First-principles data

Hf4SnAsN2 (P-6m2), neutral Hf vacancy (site 2 of 2), 32-atom cell by DFT-r2SCAN (remark: doubtful) → average DOS within approximately ±0.4 eV of the Fermi level 0.316 states/eV per atom
AgInSe2 (R-3m), mercury substitutional on silver (Hg(Ag)), 1 in 7 by DFT-PBEsol → average DOS within approximately ±0.4 eV of the Fermi level 0.331 states/eV per atom
Co2AlSi2 (P-3m1), arsenic substitutional on cobalt (As(Co)), 5.56% As by optB88-vdW → average DOS within approximately ±0.4 eV of the Fermi level 0.258 states/eV per atom
Fe2Pd3Ni3 (Pmmm), zinc substitutional on nickel (Zn(Ni)) (site 2 of 3), 1 in 12 by DFT-r2SCAN → average DOS within approximately ±0.4 eV of the Fermi level 0.653 states/eV per atom, degree of spin polarisation around E_F -62.17 %, max. atomic spin moment m_s 3.432 Bohr magnetons
HfPtAl (P-62m) by rev-vdW-DF2 (remark: doubtful: the cells may differ in a second way, such as a distortion that only some of them made, so their differences needn't come from the stated change) → average DOS within approximately ±0.4 eV of the Fermi level 0.336 states/eV per atom
NiBi2 (Pa-3) by MGGAC → average DOS within approximately ±0.4 eV of the Fermi level 0.440 states/eV per atom
A15 Ti3Ir, molybdenum substitutional on iridium (Mo(Ir)), 1 in 8 by vdW-DF → average DOS within approximately ±0.4 eV of the Fermi level 1.403 states/eV per atom
Mg10NiRh7Bi2 (I4/mmm), close pair by r2SCAN-L → average DOS within approximately ±0.4 eV of the Fermi level 0.487 states/eV per atom
AuBiAs (P213), neutral Au-on-Bi antisite, 24-atom cell by DFT-r2SCAN → average DOS within approximately ±0.4 eV of the Fermi level 0.436 states/eV per atom
TiTaW2Mo4 (R-3m) by DFT-PBEsol → average DOS within approximately ±0.4 eV of the Fermi level 0.623 states/eV per atom, modulus of rigidity (Hill average) 107.0 GPa, polycrystalline Young's modulus (Hill) 282.5 GPa, elastic stiffness c11 396.6 GPa, elastic stiffness c12 187.5 GPa, elastic stiffness c13 199.8 GPa
AgAl5 (P3m1), neutral aluminum monovacancy (V(Al)) (site 2 of 10), 48-atom cell by MS1 → average DOS within approximately ±0.4 eV of the Fermi level 0.361 states/eV per atom
Cu3Sn (P63/mmc), Mn substituting for Cu, 16.7% Mn by SCAN+rVV10 → average DOS within approximately ±0.4 eV of the Fermi level 0.309 states/eV per atom, degree of spin polarisation around E_F -18.39 %, total spin moment per cell 4.149 Bohr magnetons, max. atomic spin moment m_s 3.905 Bohr magnetons
Cu4Zn3 (I4/mmm), neutral copper monovacancy (V(Cu)) (next to 8 Cu and 6 Zn), 35-atom cell by DFT-HSE06 → average DOS within approximately ±0.4 eV of the Fermi level 0.230 states/eV per atom
D022 VPt3 (I4/mmm), antimony substitutional on vanadium (Sb(V)), 1 in 8 by HISS → average DOS within approximately ±0.4 eV of the Fermi level 0.559 states/eV per atom, degree of spin polarisation around E_F 25.53 %, total spin moment per cell 10.69 Bohr magnetons, max. atomic spin moment m_s 2.021 Bohr magnetons
Nb3Se4 (P6_3/m), arsenic substitutional on niobium (As(Nb)), 1 in 12 by r2SCAN+D3(BJ) → average DOS within approximately ±0.4 eV of the Fermi level 0.410 states/eV per atom
MgLa2Rh4Si3 (P-4m2) by DFT-PBEsol → average DOS within approximately ±0.4 eV of the Fermi level 0.591 states/eV per atom